PBEsol on HSE06 geometries run on monoclinic ZrO2 (space group P21/c), Cl on O's site next to Sc on Zr's site, charge -1, spin 1/2, on the O site with 3 Zr at a mean 2.09 Å, about C1 symmetry, nucleus: Zr with 7 O at 2.07 to 2.28 Å, 3.14 Å from the atom with the most spin (remark: hardly checked against measurements for such a metal; the orbital term is left out, and may be large; the isotropic part lacks core polarization) finished: ⁹¹Zr dipolar hyperfine term T (A∥ = a_iso + 2T) = -6.55 MHz